DFT results

C2Ru2Sr (Fddd) by r²SCAN → magnitude of e²qQ/h at the Ru site 63.1 MHz, highest NQR transition frequency for Ru 18.0 MHz, Vzz(C) -1.70 ×10²¹ V/m², asymmetry parameter of the electric field gradient at C 0.86
Ba4Bi4Zn (P42/nmc) by r²SCAN+rVV10 → magnitude of e²qQ/h at the Zn site 2.21 MHz, highest NQR transition frequency for Zn 0.664 MHz, Vzz(Bi) -27.9 ×10²¹ V/m², asymmetry parameter of the electric field gradient at Bi 0.85, magnitude of e²qQ/h at the Bi site 284 MHz, highest NQR transition frequency for Bi 44.5 MHz
Ti2CoNi9 (P4/mmm) by r²SCAN → magnitude of e²qQ/h at the Co site 60.9 MHz, highest NQR transition frequency for Co 13.0 MHz
CaCoPdSi2 (I-4m2) by r²SCAN → magnitude of e²qQ/h at the Co site 15.4 MHz, highest NQR transition frequency for Co 3.30 MHz, Vzz(Pd) 1.69 ×10²¹ V/m², asymmetry parameter of the electric field gradient at Pd 0.02, magnitude of e²qQ/h at the Pd site 27.0 MHz, highest NQR transition frequency for Pd 8.11 MHz
In4LaRu (Cmcm) by r²SCAN → magnitude of e²qQ/h at the Ru site 37.7 MHz, highest NQR transition frequency for Ru 10.3 MHz
EuKO4P (Pnma) by r²SCAN → magnitude of e²qQ/h at the Eu site 236 MHz, highest NQR transition frequency for Eu 63.6 MHz, Vzz(P) -0.45 ×10²¹ V/m², asymmetry parameter of the electric field gradient at P 0.54
Br6CrRb2Sn (I4/mmm) by r²SCAN+U+rVV10 → magnitude of e²qQ/h at the Cr site 22.8 MHz, highest NQR transition frequency for Cr 11.4 MHz, Vzz(Sn) 4.74 ×10²¹ V/m², asymmetry parameter of the electric field gradient at Sn 0.00
CoFe6Pd (R-3m) by r²SCAN → magnitude of e²qQ/h at the Pd site 14.5 MHz, highest NQR transition frequency for Pd 4.34 MHz
C10H10FNO3S (P-1) by r²SCAN+rVV10 → magnitude of e²qQ/h at the S site 34.1 MHz, highest NQR transition frequency for S 17.4 MHz, Vzz(F) 27.5 ×10²¹ V/m², asymmetry parameter of the electric field gradient at F 0.13
Cs2O12VW3 (R-3m) by r²SCAN+U → magnitude of e²qQ/h at the V site 11.1 MHz, highest NQR transition frequency for V 2.38 MHz, Vzz(W) -36.2 ×10²¹ V/m², asymmetry parameter of the electric field gradient at W 0.19
Cu6MgO8 (Fm-3m) by r²SCAN → magnitude of e²qQ/h at the Mg site 1.33 MHz, highest NQR transition frequency for Mg 0.391 MHz, Vzz(O) -12.1 ×10²¹ V/m², asymmetry parameter of the electric field gradient at O 0.22, magnitude of e²qQ/h at the O site 7.50 MHz, highest NQR transition frequency for O 2.23 MHz
AuNaSe2Sr (P2/c) by r²SCAN+rVV10 → magnitude of e²qQ/h at the Sr site 20.1 MHz, highest NQR transition frequency for Sr 3.34 MHz, Vzz(Se) 22.8 ×10²¹ V/m², asymmetry parameter of the electric field gradient at Se 0.07
Cl8Rb2Zr (C2/m) by r²SCAN+rVV10 → magnitude of e²qQ/h at the Zr site 8.49 MHz, highest NQR transition frequency for Zr 2.49 MHz
ordered Ba0.5Sr0.5TiN2 (P4mm) by r²SCAN → magnitude of e²qQ/h at the Sr site 48.2 MHz, highest NQR transition frequency for Sr 8.03 MHz
Pd6In2Bi (P-62m) by r²SCAN → magnitude of e²qQ/h at the Bi site 278 MHz, highest NQR transition frequency for Bi 46.4 MHz
Cl3KRb2 (Immm) by r²SCAN+rVV10 → magnitude of e²qQ/h at the K site 0.765 MHz, highest NQR transition frequency for K 0.431 MHz
Cl6H5O2Sb (C2/c) by r²SCAN+rVV10 → magnitude of e²qQ/h at the O site 8.94 MHz, highest NQR transition frequency for O 2.55 MHz
Ca2CoPt3Si4 (P-4m2) by r²SCAN → magnitude of e²qQ/h at the Co site 33.3 MHz, highest NQR transition frequency for Co 7.14 MHz
CoGeMn (P-62m) by r²SCAN → magnitude of e²qQ/h at the Co site 40.2 MHz, highest NQR transition frequency for Co 8.25 MHz
Cs2F6RbRu (Fm-3m) by r²SCAN → magnitude of e²qQ/h at the Rb site 2.90 MHz, highest NQR transition frequency for Rb 1.45 MHz, Vzz(Ru) -24.1 ×10²¹ V/m², asymmetry parameter of the electric field gradient at Ru 0.00, magnitude of e²qQ/h at the Ru site 268 MHz, highest NQR transition frequency for Ru 80.4 MHz
H6Na2O6Ru (P-3) by r²SCAN+rVV10 → magnitude of e²qQ/h at the Ru site 262 MHz, highest NQR transition frequency for Ru 78.5 MHz, Vzz(O) 10.3 ×10²¹ V/m², asymmetry parameter of the electric field gradient at O 0.74, magnitude of e²qQ/h at the O site 6.37 MHz, highest NQR transition frequency for O 1.76 MHz
LiSrAsS3 (P21/c) by r²SCAN → magnitude of e²qQ/h at the Sr site 29.6 MHz, highest NQR transition frequency for Sr 4.74 MHz, Vzz(As) -17.5 ×10²¹ V/m², asymmetry parameter of the electric field gradient at As 0.29, magnitude of e²qQ/h at the As site 132 MHz, highest NQR transition frequency for As 66.7 MHz
As2LaTi (R-3m) by r²SCAN → magnitude of e²qQ/h at the Ti site 7.22 MHz, highest NQR transition frequency for Ti 1.55 MHz, Vzz(As) -0.30 ×10²¹ V/m², asymmetry parameter of the electric field gradient at As 0.00, magnitude of e²qQ/h at the As site 2.24 MHz, highest NQR transition frequency for As 1.12 MHz
LaO6PdSb (P-31c) by r²SCAN → magnitude of e²qQ/h at the Sb site 63.3 MHz, highest NQR transition frequency for Sb 19.0 MHz, Vzz(O) -11.0 ×10²¹ V/m², asymmetry parameter of the electric field gradient at O 0.73, magnitude of e²qQ/h at the O site 6.79 MHz, highest NQR transition frequency for O 1.88 MHz